When a neutral vacancy on the Te sublattice (V$_{\mathrm{Te}}$) (site 2 of 3) in Ti$_5$Te$_8$ [#12] (calculated in a cell of 26 atoms) is calculated with GGA-PBEsol, the electronic DOS in a window of about ±0.4 eV centered on the Fermi energy is 0.873 states/eV per atom.

When a neutral vacancy on the Al sublattice (V$_{\mathrm{Al}}$) (site 2 of 2) in CaAg$_6$Al$_6$ [#12] (26-atom supercell, elemental reference states) is calculated with LDA (remark: doubtful: it includes the strain energy of another functional's geometry), the formation enthalpy is 0.82 eV.

We ran rVV10 on vanadium incorporated on the Ta sublattice in TaS$_2$ [#166] (1 out of 8) and found that its spin polarization around the Fermi energy is 14.12 %.

We ran BEEF-vdW on K4In4As3P [P1] and found that its electron band mass is 0.18 mₑ.

When the PuNiC$_2$ (010) surface [#38] (film thickness 4.5 Å) is calculated with HSE03 (remark: doubtful: it includes the strain energy of another functional's geometry), the surface energy γ is 1.91 J/m².

We ran r²SCAN on Sb substituting for Pd in B2 PdAl [Pm-3m] (1 in 16) and found that its unit-cell parameter a is 3.079 Å, its ⟨d$_{NN}$⟩ (dopant site, 8-fold coordination) is 2.822 Å and its change in average atomic volume is 2.708 %.

When Ca$_3$YNi$_8$ [#8] is calculated with GGA-PBEsol, the electronic DOS in a window of about ±0.4 eV centered on the Fermi energy is 0.824 states/eV per atom.

We ran HSE on the ordered Hf$_{0.5}$Zr$_{0.5}$NbSn (100) surface [#107] (film thickness 6.0 Å) (remark: doubtful: it includes the strain energy of another functional's geometry) and found that its surface energy γ is 2.13 J/m².

When a neutral vacancy on the Zn sublattice (V$_{\mathrm{Zn}}$) in GdZnAsO [#129] (calculated in a cell of 32 atoms) is calculated with HSE (remark: doubtful), the M$_{tot}$ per cell is 55 μB and the max. atomic spin moment m$_s$ is 6.846 μB.

When the (010) surface of NbVC [C2/m] (6.0 Å film) is calculated with HSE (remark: doubtful: it includes the strain energy of another functional's geometry), the surface energy γ is 3.25 J/m².

When BaMnP$_2$Se$_8$ [#147] is calculated with EV93, the calculated energy band gap is 0.23 eV.

When InGa4P3NSb [Cm] is calculated with GGA-PBEsol, the electronic DOS in a window of about ±0.4 eV centered on the Fermi energy is 0.120 states/eV per atom.

When the (100) surface of Nb5Bi [Cmmm] (4.6 Å film) is calculated with r²SCAN+SOC (remark: doubtful), the electronic DOS in a window of about ±0.2 eV centered on the Fermi energy is 0.806 states/eV per atom.

When Pt$_2$Ni$_2$Cu$_2$Al$_9$ [#164] is calculated with optB88-vdW, the electronic DOS in a window of about ±0.4 eV centered on the Fermi energy is 0.213 states/eV per atom.

When the Ca$_3$N$_2$ (10-11) surface [#164] (film thickness 8.9 Å) is calculated with HSE, the calculated energy band gap is 1.51 eV. As measured, bulk Ca3N2 (α, anti-bixbyite, Ia-3) has a band gap of 1.55 eV.

When Ta incorporated on the Y sublattice (Ta$_{\mathrm{Y}}$) in AlB2-type YB$_2$ [#191] (1 out of 8) is calculated with WC, the electronic DOS in a window of about ±0.4 eV centered on the Fermi energy is 0.279 states/eV per atom.